Computed values

According to PBEsol, Ba2Cs in P63/mmc, hexagonal has a formation energy of 0.16 eV per atom.
According to PET-MAD-S 1.6 (machine-learned potential), MoReS4 in C2/m (remark: doubtful: it includes the strain energy of another functional's geometry) has a formation energy of -0.70 eV per atom.